First-principles data

PBE0-D3(BJ) predicts that the gas-phase reaction NbO(OtBu)3 → NbO(OH)(OtBu)2 + Me2C=CH2 (remark: not checked against measurements) has a reaction enthalpy at 298 K of 80.6 kJ/mol and a ΔS_rxn at 298 K and 1 bar of 196 J/(mol K). PBE0-D3(BJ)//ωB97X-D3(BJ) predicts that the gas-phase insertion reaction of SiH2 with YCl3 giving Y(SiH2Cl)Cl2 (remark: the same calculation in ωB97M-V missed its lab check on transition metals' reaction enthalpies; the bond is only partly broken in the product) has an enthalpy of reaction at 298 K of -176.3 kJ/mol.